With r2SCAN on HSE06 geometries, we obtain for Fe on Si's site in 4H-SiC (space group P63mc) (4H polytype, charge +2, spin 1, on the hexagonal site of Si, about C3v symmetry, nucleus: Si with 4 C at 1.87 to 1.93 Å, 3.11 Å from the atom with the most spin, mean of 3 alike) (remark: may be spin-contaminated; the isotropic part lacks core polarization) a ²⁹Si isotropic hyperfine coupling constant of -7.11 MHz and an anisotropic ²⁹Si hyperfine constant b (A∥ = a + 2b) of -1.39 MHz. With hybrid DFT (HSE06), we obtain for an As_Si center in quartz (SiO₂) (space group P3₂21, no. 154) (charge 0, spin 1/2, about C2 symmetry, nucleus: Si with 4 O at 1.61 to 1.62 Å, 4.73 Å from the atom with the most spin, mean of 2 alike) (remark: this charge is never the stable one; the isotropic part lacks core polarization) a ²⁹Si isotropic hyperfine coupling constant of 0.41 MHz and an anisotropic ²⁹Si hyperfine constant b (A∥ = a + 2b) of -0.14 MHz. With r2SCAN on HSE06 geometries, we obtain for a Feᵢ center in beta-Si₃N₄ (charge 0, spin 1, about S6 symmetry, nucleus: Si with 4 N at 1.73 to 1.74 Å, 5.76 Å from the atom with the most spin, mean of 6 alike) (remark: the isotropic part lacks core polarization) a ²⁹Si isotropic hyperfine coupling constant of 0.54 MHz and an anisotropic ²⁹Si hyperfine constant b (A∥ = a + 2b) of -0.09 MHz. Calculations on a Cu_Si center in diamond cubic Si (space group Fd3̄m, no. 227) (charge -2, spin 1/2, about Cs symmetry, nucleus: Si with 4 Si at 2.36 to 2.37 Å, 5.72 Å from the atom with the most spin, mean of 2 alike) with DD-PBE0 on HSE06 geometries (remark: the isotropic part lacks core polarization) yield a ²⁹Si isotropic hyperfine coupling constant of -26.8 MHz and an anisotropic ²⁹Si hyperfine constant b (A∥ = a + 2b) of -4.14 MHz. Calculations on a Feᵢ center in zinc-blende Si₀.₅Ge₀.₅ (an ordered alloy, charge +1, spin 3/2, about C3v symmetry, nucleus: Si with 4 Ge at 2.40 Å, 4.58 Å from the atom with the most spin, mean of 6 alike) with hybrid DFT (HSE06) (remark: the isotropic part lacks core polarization) yield a ²⁹Si isotropic hyperfine coupling constant of -1.64 MHz and an anisotropic ²⁹Si hyperfine constant b (A∥ = a + 2b) of -0.28 MHz. With PBEsol on HSE06 geometries, we obtain for B on Si's site in HfSiO4 (space group I41/amd) (charge +1, spin 1, about C2v symmetry, nucleus: Si with 4 O at 1.62 to 1.63 Å, 3.53 Å from the atom with the most spin, mean of 2 alike) (remark: a lower, rearranged state exists; another electronic state than HSE06's; the isotropic part lacks core polarization) a ²⁹Si isotropic hyperfine coupling constant of 0.85 MHz and an anisotropic ²⁹Si hyperfine constant b (A∥ = a + 2b) of -0.18 MHz.